Computed values

ordered Sc0.75Al0.25N [Pm-3m, No. 221] / DFT-LDA / theoretical bandgap energy 0.2 eV
Pt2CoNi [P2/m] / GGA-PBEsol / formation energy 0.0 eV/atom